DFT results

- ordered In0.75Al0.25As (space group P-43m, cubic), zinc at the indium position (ZnIn), chemically ordered alloy, growth conditions giving the lowest formation energy, Δμ(Zn) = -0.2 eV, Δμ(In) = -0.52 eV with respect to elemental Zn and In: r²SCAN+rVV10 with HSE06 band edges + a hydrogenic model with r²SCAN's band mass (remark: not checked against measurements) formation energy with Fermi level at valence band top (charge 0) 0.70 eV
- Ni at the [1-10] Σ19 (116) symmetric tilt grain boundary in bcc Mo, 1 solute atom per 0.61 nm²: DFT-PBEsol (remark: the same calculation in r2SCAN missed its lab check) segregation energy from a substitutional site in bulk Mo (negative if bound) (most stable site) -1.71 eV